When Mn$_2$CoSn intermetallic [F$\bar{4}$3m] is calculated with MS-PBEl, the density of states within about 0.2 eV of the Fermi level is 0.650 states/eV per atom and the mean Fermi velocity is 3.344 10⁵ m/s.
We ran DFT (r2SCAN) on LaAuO3 [Ama2] and found that its energy of formation is -2.1 eV/atom.